Compound, Theory, Formation enthalpy [eV/atom]
T2-W₅B₂Si, SevenNet-l3i5 (machine-learned potential), -0.29